Simulation summary

* GeCl3F3Si (C2/m), at 4 GPa: rVV10 calculated E_gap 4.24 eV
* Hg3Pb2Te5 (I-4m2, no. 119): r²SCAN calculated E_gap 0.50 eV
* HfPtS6V (P-31m, no. 162): r2SCAN+D3(BJ) calculated E_gap 0.00 eV
* GaIn5P4Sb2 (Pmm2, no. 25): PBEsol+D3(BJ) calculated E_gap 0.00 eV
* As3Br2NaO4 (Amm2, no. 38): PBEsol calculated E_gap 1.32 eV
* C14H24CoN2O15P4 (C2/c, no. 15): HSE06 (remark: doubtful: the run may have ended in a false, metastable or unconverged electronic or spin state) calculated E_gap 3.48 eV
* Co4FePtNi12 (P-1), -1% uniaxial strain along [100]: HSE12 calculated E_gap 0.00 eV
* Cr3Ge (Fm-3m, no. 225): LDA (VWN) calculated E_gap 0.00 eV; vs lab value: Cr3Ge (A15, Pm-3n): band gap 0 eV (a metal, no gap)